DFT results

Q: What does r²SCAN+rVV10 on r²SCAN geometries give for Al_i in amorphous InGaZnO₄ (in charge state +3, mean value across supercells) (remark: not checked against measurements; a learned potential made the glass; a lower path may be missing)?
A: The ΔE‡ for 10 Å migration from the lowest-energy site is 3.34 eV.

Task: estimate the DD-PBE0 on r²SCAN geometries result for Al_i in amorphous Al₃O₃N (in charge state +1, mean value across supercells) (remark: not checked against measurements; a learned potential made the glass; charge or spin leaves the guest in some cells; an electronic state is unsure; a lower path may be missing).
Answer: ΔE‡ for 10 Å migration from the lowest-energy site 3.04 eV

Task: estimate the DD-PBE0 on r²SCAN geometries result for one extra Sr atom in organosilicate glass (SiCOH) with a 1:1 methyl:Si ratio (in charge state +2, mean value across supercells) (remark: not checked against measurements; the glass is a bond-switching model; a saddle is unconfirmed).
Answer: ΔE‡ for 10 Å migration from the lowest-energy site 1.68 eV

Task: estimate the r²SCAN+rVV10 on r²SCAN geometries result for amorphous silicon oxycarbide with 9% C and without H, containing one interstitial Li atom (in charge state +1, mean value across supercells) (remark: not checked against measurements; the glass is a bond-switching model).
Answer: ΔE‡ for 10 Å migration from the lowest-energy site 0.78 eV

Q: What does DD-PBE0 on r²SCAN geometries give for an extra Zn atom in amorphous Al2SiO5 (charge +2, mean over cells) (remark: not checked against measurements; a learned potential made the glass)?
A: The ΔE‡ for 10 Å migration from the lowest-energy site is 2.34 eV.

Task: estimate the HSE06 on r²SCAN geometries result for Na_i in amorphous ZnSnO₃ (in charge state +1, mean value across supercells) (remark: not checked against measurements; a learned potential made the glass).
Answer: ΔE‡ for 10 Å migration from the lowest-energy site 1.95 eV

Task: estimate the r²SCAN+rVV10 on r²SCAN geometries result for Zn_i in amorphous CaMgSi₂O₆ (in charge state +2, mean value across supercells) (remark: not checked against measurements; a learned potential made the glass).
Answer: ΔE‡ for 10 Å migration from the lowest-energy site 2.03 eV

Q: What does PBEsol on r²SCAN geometries give for a single Co impurity atom in fluorosilicate glass (FSG) (SiOF) with 7% F (in charge state 0, mean value across supercells) (remark: not checked against measurements; the glass is a bond-switching model; an electronic state is unsure)?
A: The ΔE‡ for 10 Å migration from the lowest-energy site is 1.09 eV.

Q: What does r²SCAN+rVV10 on r²SCAN geometries give for Cu_i in amorphous La₂Si₂O₇ (in charge state 0, mean value across supercells) (remark: not checked against measurements; a learned potential made the glass; charge or spin leaves the guest in some cells)?
A: The ΔE‡ for 10 Å migration from the lowest-energy site is 1.72 eV.

Task: estimate the PBEsol on r²SCAN geometries result for an interstitial metal impurity, In, in hydrogenated amorphous Si with 10 at.% H (in charge state +1, mean value across supercells) (remark: not checked against measurements; a learned potential made the glass; a lower path may be missing; a saddle is unconfirmed; may be too low, as a lower state was found).
Answer: ΔE‡ for 10 Å migration from the lowest-energy site 2.16 eV

Task: estimate the r²SCAN+rVV10 on r²SCAN geometries result for Na_i in amorphous Si₄O₅N₂ (in charge state 0, mean value across supercells) (remark: not checked against measurements; a learned potential made the glass; charge or spin leaves the guest in some cells).
Answer: ΔE‡ for 10 Å migration from the lowest-energy site 1.40 eV

Task: estimate the r²SCAN+rVV10 on r²SCAN geometries result for Ru_i in amorphous GeSe₂ (in charge state 0, mean value across supercells) (remark: not checked against measurements; a learned potential made the glass; a saddle is unconfirmed; the guest binds to a flaw of the glass in some cells; an electronic state is unsure; a lower path may be missing).
Answer: ΔE‡ for 10 Å migration from the lowest-energy site 3.18 eV

Q: What does DD-PBE0 on r²SCAN geometries give for Ru_i in amorphous MgSiO₃ (in charge state +1, mean value across supercells) (remark: not checked against measurements; a learned potential made the glass; a lower path may be missing)?
A: The ΔE‡ for 10 Å migration from the lowest-energy site is 2.00 eV.

Task: estimate the r²SCAN+rVV10 on r²SCAN geometries result for Mg_i in amorphous AlN (in charge state +2, mean value across supercells) (remark: not checked against measurements; a learned potential made the glass).
Answer: ΔE‡ for 10 Å migration from the lowest-energy site 2.79 eV

Q: What does DD-PBE0 on r²SCAN geometries give for borosilicate glass with four B for every 15 Si, containing one interstitial Na atom (in charge state +1, mean value across supercells) (remark: not checked against measurements; the glass is a bond-switching model)?
A: The ΔE‡ for 10 Å migration from the lowest-energy site is 0.47 eV.

Task: estimate the DD-PBE0 on r²SCAN geometries result for Cu_i in amorphous SnO₂ (in charge state +1, mean value across supercells) (remark: not checked against measurements; a learned potential made the glass; charge or spin leaves the guest in some cells; an electronic state is unsure; may be too low, as a lower state was found).
Answer: ΔE‡ for 10 Å migration from the lowest-energy site 1.97 eV